Computed values

compound, symmetry, system, functional, remark, result
trigonal CdHg5S4Te2, P3m1, +3% uniaxial strain along [11-20], HISS, -, "energy relative to the unstrained cell 3.572 meV/atom; uniaxial stress, positive in tension 1.450 GPa"
monoclinic Cu2B2S3Se, C2, -2% biaxial strain in the (001) plane, DFT (r2SCAN), -, "energy relative to the unstrained cell 8.038 meV/atom; mean in-plane stress, positive in tension -4.446 GPa"
trigonal MgZnS2, P3m1, -1.2% biaxial strain in the (0001) plane, PET-OMat-S+D3(BJ) (machine-learned potential), -, "energy relative to the unstrained cell 2.337 meV/atom; mean in-plane stress, positive in tension -1.516 GPa"
tetragonal Ga2Te5, I4/m, +0.75% uniaxial strain along [100], DFT (r2SCAN), -, "energy relative to the unstrained cell 0.201 meV/atom; uniaxial stress, positive in tension 0.271 GPa"
cubic antiperovskite Ca3SnO, -, -0.75% biaxial strain in the (111) plane, CHGNet 0.3.0 (machine-learned potential), -, "energy relative to the unstrained cell 0.576 meV/atom; mean in-plane stress, positive in tension -0.583 GPa"
rhombohedral GePTe3, R-3, -1.5% biaxial strain in the (0001) plane, DFT (LDA), -, "energy relative to the unstrained cell 3.856 meV/atom; mean in-plane stress, positive in tension -1.521 GPa"
hexagonal YFI2, P63/mmc, +3% biaxial strain in the (11-20) plane, r2SCAN+D3(BJ)-ATM, -, "energy relative to the unstrained cell 6.933 meV/atom; mean in-plane stress, positive in tension 1.173 GPa"
tetragonal Ag2CdGeS4, I-4, +1.5% biaxial strain in the (001) plane, DFT (PBEsol), -, "energy relative to the unstrained cell 1.556 meV/atom; mean in-plane stress, positive in tension 0.737 GPa"
tetragonal GaAlP2, P-4m2, +2.25% shear strain between [100] and [001], DFT (LDA), -, energy relative to the unstrained cell 2.040 meV/atom; shear stress 1.466 GPa
ferroelectric LiTaO3, R3c, -0.8% biaxial strain in the (10-10) plane, PET-MAD-S 1.6 (machine-learned potential), -, "energy relative to the unstrained cell 1.285 meV/atom; mean in-plane stress, positive in tension -2.436 GPa"
InGa2AlSb2As2, Cm, -3% uniaxial strain along [001], mBEEF, -, "energy relative to the unstrained cell 5.536 meV/atom; uniaxial stress, positive in tension -2.384 GPa"
3R-WS2, -, +1.5% biaxial strain in the (0001) plane, rev-vdW-DF2, -, "energy relative to the unstrained cell 6.859 meV/atom; mean in-plane stress, positive in tension 4.129 GPa"
trigonal W2MoGeC4, P3m1, -0.5% biaxial strain in the (11-20) plane, PET-OMat-S (machine-learned potential), -, "energy relative to the unstrained cell 0.610 meV/atom; mean in-plane stress, positive in tension -1.487 GPa"
LuMoO4Br, P-1, +0.8% uniaxial strain along [001], DFT (PBEsol), -, "energy relative to the unstrained cell 0.311 meV/atom; uniaxial stress, positive in tension 0.741 GPa"
Ba3InO, Pm-3m, "+3% biaxial strain in the (001) plane, other dimensions held", DFT (r2SCAN), doubtful, energy relative to the unstrained cell 13.24 meV/atom
rhombohedral Mg2Hg2Se3Te, R3m, "+2% biaxial strain in the (11-20) plane, other dimensions held", DFT (r2SCAN), -, "energy relative to the unstrained cell 7.388 meV/atom; mean in-plane stress, positive in tension 1.919 GPa"
MnCuGa, P63/mmc, +0.8% biaxial strain in the (11-20) plane, SevenNet-l3i5 (machine-learned potential), -, "energy relative to the unstrained cell 0.646 meV/atom; mean in-plane stress, positive in tension 0.899 GPa"
rhombohedral AlBN2, R3m, -0.75% uniaxial strain along [0001], PET-OMat-S (machine-learned potential), -, "energy relative to the unstrained cell 1.011 meV/atom; uniaxial stress, positive in tension -5.099 GPa"
tetragonal SrCa3S4, P4/mmm, +1.5% uniaxial strain along [110], DFT (PBEsol), -, "energy relative to the unstrained cell 1.964 meV/atom; uniaxial stress, positive in tension 1.735 GPa"
trigonal Sn3PtS6Se2, P3m1, -1.2% uniaxial strain along [11-20], rVV10, -, "energy relative to the unstrained cell 1.133 meV/atom; uniaxial stress, positive in tension -1.304 GPa"
cubic CsRbV2N4, F-43m, "+2% uniaxial strain along [110], other dimensions held", AM05, -, "energy relative to the unstrained cell 3.537 meV/atom; uniaxial stress, positive in tension 3.303 GPa"
BAl2N3, Cc, +2% biaxial strain in the (100) plane, DFT (r2SCAN), -, "energy relative to the unstrained cell 12.46 meV/atom; mean in-plane stress, positive in tension 10.90 GPa"
monoclinic MgCu2In2S5, Cm, +4.5% biaxial strain in the (010) plane, DFT (PBEsol), -, "energy relative to the unstrained cell 30.77 meV/atom; mean in-plane stress, positive in tension 5.046 GPa"
rhombohedral GaS, R3m, "+3% biaxial strain in the (0001) plane, other dimensions held", rev-vdW-DF2, -, "energy relative to the unstrained cell 14.38 meV/atom; mean in-plane stress, positive in tension 3.621 GPa"